crystal & space group & case & theory & remark & specific surface energy [J/m^2] \\
\hline
Zr8N2O & C2/m, No. 12 & (010) facet, 7.6 Å thick & PBEsol & - & 2.2 \\
HfNbTi2O8 & Cmmm & (010) surface, 10.0 Å film & PBEsol & doubtful & 0.7 \\
Sr2Ca2SbBiO & I4mm & (100) surface, 9.5 Å film & PBEsol & - & 0.9 \\
Y2FeNiGe4 & Amm2, No. 38 & (010) facet, 4.1 Å thick & HSE06 & doubtful: it includes the strain energy of another functional's geometry & 1.2 \\
Hf4Fe & I4/m, No. 87 & (100) facet, 7.7 Å thick & LDA+SOC & doubtful: it includes the strain energy of another functional's geometry & 2.1 \\
Ni2Cu13 & P-1, No. 2 & (010) facet, 10.7 Å thick & PET-OMat-S (machine-learned potential) & - & 1.8 \\
trigonal Li2ZrF6 & - & (11-20) facet, 10.0 Å thick & HISS & doubtful: it includes the strain energy of another functional's geometry & 0.7 \\
ZrPdSi & P-62m & (10-10) surface, 5.7 Å film & PET-OMat-S (machine-learned potential) & - & 2.1 \\
α-PbO2-type SnO2 & Pbcn & (110) surface, 7.3 Å film & MACE-MPA-0 (machine-learned potential) & - & 1.2 \\
SrRuRhP2 & I-4m2 & (100) surface, 5.9 Å film & LDA & doubtful: it includes the strain energy of another functional's geometry & 1.8 \\
hexagonal YH3O3 & - & (0001) facet, 7.0 Å thick & vdW-DF-cx & doubtful: it includes the strain energy of another functional's geometry & 0.9 \\
La3Bi2Te & P-3m1, No. 164 & (11-20) facet, 9.2 Å thick & r2SCAN & - & 0.9 \\
Mg2YPd & Cmcm, No. 63 & (001) facet, 4.1 Å thick & r2SCAN & - & 1.1 \\
Ca2CdAsSb & Cmc21, No. 36 & (100) facet, 8.8 Å thick & PBEsol & - & 0.8 \\
ordered Cs1.5Rb1.5Bi & P3m1, No. 156 & (11-20) facet, 6.4 Å thick & PBEsol & - & 0.1 \\
Y3RhPd2InSn2 & Amm2, No. 38 & (110) facet, 7.1 Å thick & SOGGA & doubtful: it includes the strain energy of another functional's geometry & 1.5 \\
MoCoGe & Pnma, No. 62 & (001) facet, 3.5 Å thick & SevenNet-l3i5 (machine-learned potential) & - & 1.8 \\
SrMg2As2 & P-3m1, No. 164 & (10-11) facet, 13.5 Å thick & BEEF-vdW & - & 0.5 \\
wolframite-type MgMoO4 & P2/c & (110) surface, 10.9 Å film & PBEsol & - & 0.8 \\
In4HgSe3 & Pmn21, No. 31 & (110) facet, 12.0 Å thick & r2SCAN & - & 0.3 \\
K2NaTiOF5 & I4mm, No. 107 & (100) facet, 8.8 Å thick & r2SCAN & - & 0.5 \\
Ca3ZnAl3Sn2 & P-62m, No. 189 & (10-10) facet, 12.6 Å thick & r2SCAN & - & 0.8 \\
CaZnSbH & R-3m, No. 166 & (11-20) facet, 6.5 Å thick & HISS+SOC & doubtful: it includes the strain energy of another functional's geometry & 0.6 \\
MnFe3CoNi & P4mm, No. 99 & (110) facet, 6.9 Å thick & PBEsol & doubtful: the run may have ended in a false, metastable or unconverged electronic or spin state & 3.1 \\
MgHfBi & P4/nmm, No. 129 & (100) facet, 6.5 Å thick & r2SCAN & - & 1.1 \\
Sc5C & R-3m, No. 166 & (11-20) facet, 4.9 Å thick & r2SCAN+D3(BJ) & doubtful: it includes the strain energy of another functional's geometry & 1.7 \\
AuCu2In4 & C2/m, No. 12 & (100) facet, 3.6 Å thick & PET-MAD-S 1.6 (machine-learned potential) & - & 0.9 \\
CuSO4 & P-42c, No. 112 & (101) facet, 11.8 Å thick & PBEsol & - & 0.1 \\
BaRhGe3 & I4mm, No. 107 & (100) facet, 11.3 Å thick & MACE-MPA-0 (machine-learned potential) & - & 0.7 \\
LaYRuPd & F-43m, No. 216 & (110) facet, 4.9 Å thick & HSE06 & doubtful: it includes the strain energy of another functional's geometry & 0.9 \\
FeSeO & P21/c, No. 14 & (010) facet, 5.2 Å thick & PBEsol & - & 0.8 \\
Ba4Sr3Ca2 & C2/m, No. 12 & (110) facet, 12.5 Å thick & HSE06 & doubtful: it includes the strain energy of another functional's geometry & 0.3 \\